crystal & system & method & remark & result \\
\hline
adsorbate-free TiN(100) & one impact of a neutral 35 eV Ar atom, perpendicular impact, aimed 1.08 Å laterally from a surface N at the very top and 1.12 Å from a Ti atom 0.2 Å beneath the top, 0 K slab, at the instant of greatest force on the projectile & r²SCAN molecular dynamics & one trajectory, not a mean & force on the projectile 39.0 eV/Å; distance from the projectile to the nearest Ti atom 1.60 Å; depth of the projectile (below the host's highest atom, negative above it) -0.83 Å; kinetic energy of the projectile 11.77 eV \\
β-Si3N4(0001) carrying 6.0 Si–H/nm² and 6.0 NH/nm² & one impact of a neutral 25 eV Ar atom, normal incidence at 0 K, aimed 0.1 Å off the highest Si, the path missing an H 1.0 Å above the top by 0.90 Å and an Si 0.1 Å below the top by 0.10 Å, when the force on the projectile is largest & r²SCAN molecular dynamics & one trajectory, not a mean & force on the projectile 38.9 eV/Å; distance from the projectile to the nearest Si atom 1.54 Å; depth of the projectile (below the host's highest atom, negative above it) -1.15 Å; kinetic energy of the projectile 5.15 eV \\
amorphous SiO2 with fluorine, reconstructed & one impact of a neutral 25 eV H atom, normal incidence, impact line 0.56 Å from a F atom 1.4 Å below the top and 0.92 Å from a Si atom 2.3 Å below the top, slab at 0 K, at peak force on the projectile & r²SCAN molecular dynamics & one trajectory, not a mean; a learned potential made the glass & force on the projectile 93.3 eV/Å; distance from the projectile to the nearest O atom 0.58 Å; depth of the projectile (below the host's highest atom, negative above it) 2.97 Å; kinetic energy of the projectile 1.35 eV \\
hydroxylated monoclinic HfO2(-111), with 2.3 terminal OH, 2.3 bridging OH and 2.3 H2O per nm² & one impact of a neutral 25 eV Ar atom, 0° incidence, line of flight 1.16 Å from H located 0.2 Å above the top and 1.18 Å from O located 0.3 Å under the top, surface temperature 0 K, at the frame of greatest force on the projectile & r²SCAN molecular dynamics & one trajectory, not a mean & force on the projectile 21.8 eV/Å; distance from the projectile to the nearest Hf atom 1.96 Å; depth of the projectile (below the host's highest atom, negative above it) 1.48 Å \\
Si(100)-(2×1):Br with one Br per dimer Si atom & one impact of a neutral 50 eV Ar atom, 0° incidence (along the normal), aimed 0.1 Å from the top Si atom, passing an Br 2.1 Å above the top at 0.77 Å and an Si at the top at 0.10 Å, slab temperature 0 K, at the time the force on the projectile peaks & r²SCAN molecular dynamics & one trajectory, not a mean & force on the projectile 74.3 eV/Å; distance from the projectile to the nearest Br atom 1.45 Å; depth of the projectile (below the host's highest atom, negative above it) -3.06 Å; kinetic energy of the projectile 17.00 eV \\
bare amorphous Al2O3 & one impact of a neutral 35 eV Ar atom, impinging along the normal 0.1 Å from the top atom (O), path 0.10 Å from O at the top and 1.49 Å from Al sunk 0.5 Å below the top, 0 K substrate, snapshot at maximum force on the projectile & r²SCAN molecular dynamics & one trajectory, not a mean; a learned potential made the glass & force on the projectile 26.9 eV/Å; distance from the projectile to the nearest O atom 1.49 Å; depth of the projectile (below the host's highest atom, negative above it) -1.10 Å \\
bare MgO(100) & one impact of a neutral 15 eV Ar atom, incident along the normal, on a line that passes 1.09 Å from O at the top and 1.11 Å from Mg at the top, slab at 0 K, at the moment of the greatest force on the projectile & r²SCAN molecular dynamics & one trajectory, not a mean & force on the projectile 19.0 eV/Å; distance from the projectile to the nearest Mg atom 1.78 Å; depth of the projectile (below the host's highest atom, negative above it) -1.19 Å \\
F-covered W(110) (14.2 F nm⁻², added to the bare surface) & one impact of a neutral 15 eV Ar atom, incident along the normal, aimed at a point 0.1 Å from the middle of the widest gap between the top atoms, on a line that passes 1.92 Å from F 1.6 Å above the top and 1.74 Å from F 1.2 Å above the top, slab at 0 K, at the moment of the greatest force on the projectile & r²SCAN molecular dynamics & one trajectory, not a mean & force on the projectile 25.3 eV/Å; distance from the projectile to the nearest W atom 1.84 Å; depth of the projectile (below the host's highest atom, negative above it) -1.42 Å; kinetic energy of the projectile 1.02 eV \\
Cl-covered Cu(111) (9.1 Cl nm⁻², added to the bare surface) & one impact of a neutral 15 eV Ar atom, incident along the normal, aimed at a point 0.1 Å from the highest atom, which is Cl, on a line that passes 0.11 Å from Cl 1.6 Å above the top and 1.10 Å from Cu 0.4 Å below the top, slab at 0 K, at the moment of the greatest force on the projectile & r²SCAN molecular dynamics & one trajectory, not a mean & force on the projectile 19.8 eV/Å; distance from the projectile to the nearest Cl atom 1.76 Å; depth of the projectile (below the host's highest atom, negative above it) -3.09 Å; kinetic energy of the projectile 4.10 eV \\